Crystal, Space group, Case, measured, Method, Remark, Result
cubic CSn, "Fm-3m, cubic", -, -, DFT-PBE, -, atomic volume 14.4 Å^3/atom
tetragonal CSiSn2, "P-4m2, tetragonal", -, -, DFT-PBEsol, -, atomic volume 21.0 Å^3/atom
hexagonal GaN2Sc, "P-6m2, hexagonal", -, -, MACE-MPA-0 (machine-learned potential), -, formation energy from the elements -1.02 eV per atom
CsCl-type MgPd, "Pm-3m, cubic", -, -, r2SCAN+rVV10, without LO-TO splitting, highest phonon wavenumber at q = 0 (without LO–TO splitting) 249 cm^-1
Sr2NCl, R-3m, +2% biaxial strain in the (0001) plane, -, CHGNet 0.3.0+D3(BJ) (machine-learned potential), -, lowest optical phonon frequency at Γ (imaginary shown as negative) 78.43 cm^-1
trigonal AuIn, "P3m1, trigonal", -, "AuIn (phase not stated): band gap = 0 eV (a metal, no gap)", SCAN, -, computed E_g 0.00 eV
CaCl4Zn, -, "freestanding sheet, on the lattice of CaCdCl4", -, r2SCAN+D3(BJ), -, ionisation energy 8.17 eV
hexagonal MoN2Zr, "P-6m2, hexagonal", +2% biaxial strain in the (10-10) plane, -, DFT-PBEsol, -, atomic volume 11.0 Å^3/atom
monoclinic Ge3N8Si3, "Pm, monoclinic", +0.75% biaxial strain in the (100) plane, -, DFT-PBEsol, -, unit-cell parameter a 7.804 angstrom; unit-cell parameter b 3.018 angstrom; cell parameter along the c axis 7.891 angstrom; mass density 4.270 g/cm^3; mean distance to the closest neighbouring atom 1.768 angstrom; shortest Ge nearest-neighbour distance 1.818 angstrom
monoclinic As3Cr2Hg4I3, "Pm, monoclinic", -, -, PET-OMat-S (machine-learned potential), without LO-TO splitting, highest phonon wavenumber at q = 0 (without LO–TO splitting) 241 cm^-1
trigonal CMoTi, "P3m1, trigonal", -, -, DFT (LDA), -, electronic density of states near the Fermi level (within about 0.2 eV) 0.646 states/eV per atom; Fermi-surface average of v_F 2.084 10⁵ m/s
Cr2TiS4, C2/m, -, -, DFT-PBEsol, -, shortest S nearest-neighbour distance 2.324 angstrom; longest S–X distance (X = first-shell neighbor) 2.455 angstrom
monoclinic Ge4HfO16Si2Zr, "C2/m, monoclinic", -, -, SCAN, -, computed E_g 2.31 eV
Ga6PAs3Sb2, Cm, on the lattice of In6PAs3Sb2, -, r2SCAN+D3(BJ)-ATM, -, electronic density of states near the Fermi level (within about 0.4 eV) 0.382 states/eV per atom
rhombohedral CdHg3Mg2O6, "R3, rhombohedral", -1% biaxial strain in the (0001) plane, -, DFT-PBEsol, -, strain energy per atom 0.917 meV atom⁻¹; mean in-plane stress σ_∥ (positive = tensile) -0.975 GPa
monoclinic HfSi8TiZr2, "Cm, monoclinic", +2.25% shear strain between [001] and [010], -, DFT-PBE, -, mean distance to the closest neighbouring atom 2.536 angstrom; shortest Zr nearest-neighbour distance 2.681 angstrom; longest Zr–X distance (X = first-shell neighbor) 3.020 angstrom
triclinic O2Sn, "P1, triclinic", -, O2Sn (P42/mnm): band gap = 3.6 eV (n-type), PBE0@PBE, -, computed E_g^dir 4.779 eV
monoclinic HfN3Ti2, "C2/m, monoclinic", +3% biaxial strain in the (001) plane, -, DFT-PBE, -, computed E_g 0.00 eV
W3MoO12, P4, "-3% biaxial strain in the (100) plane, other dimensions held", -, DFT-PBEsol, without LO-TO splitting, highest phonon wavenumber at q = 0 (without LO–TO splitting) 1075 cm^-1
tetragonal BaHfO6SrTi, "P4/nmm, tetragonal", -2.25% biaxial strain in the (001) plane, -, DFT (LDA), -, computed E_g^dir 1.758 eV
tetragonal Ba2FeNbO6, "P4/mmm, tetragonal", -, -, PET-OMat-S (machine-learned potential), not the ground state, lowest optical phonon frequency at Γ (imaginary shown as negative) -104.3 cm^-1
C15 LaNi2, Fd-3m, +1% biaxial strain in the (111) plane, -, DFT-PBE, -, electronic density of states near the Fermi level (within about 0.2 eV) 0.587 states/eV per atom; strain energy per atom 1.448 meV atom⁻¹; mean in-plane stress σ_∥ (positive = tensile) 1.366 GPa
cubic AlSc, "Fd-3m, cubic", -, -, rSCAN, -, Fermi-surface average of v_F 3.267 10⁵ m/s
Cu2In2O5, P63/mmc, -, -, MACE-MPA-0 (machine-learned potential), -, formation energy from the elements -1.09 eV per atom